A-type La2O3, H_O defect, Wyckoff 1a site, coordinated by 6 La and 6 O, mean neighbour distance 2.94 Å; DD-RSH-CAM (remark: this charge state isn't settled); nearest-neighbour H–La distance, charge state -1 2.80 Å; distance of the H atom from the lattice site, charge -1 0.00 Å